Computed values

compound, space group, theory, rms Fermi velocity [10⁵ m/s], ωp (E ∥ a) [eV], b-axis plasma energy ħω_p [eV], "ωp,c [eV]"
Ni4Zn3Ge, I4/mmm, DFT (r2SCAN), 5.34, 5.30, 5.30, 7.46